1. HfO₂ (hafnium(IV) oxide) (space group #12), (001) slab, 8.1 Å film: PBEsol E_surf 1.44 J/m2
2. La₄Te₃S (space group #166), Y(La) (next to 6 Te), 1 in 16: HSE06 D(E) averaged from about 0.4 eV below to about 0.4 eV above EF 0.472 states/eV per atom
3. Ti₄CrCN₄ (space group #12): r2SCAN+rVV10 (remark: not the ground state; doubtful: the average over energy may be far from the value at the Fermi level itself, and can even change the other way) D(E) averaged from about 0.4 eV below to about 0.4 eV above EF 0.361 states/eV per atom
4. PdAu₂Zn₆ (space group #12), (100) slab, 16.7 Å film: HSE06 calculated bandgap 0.00 eV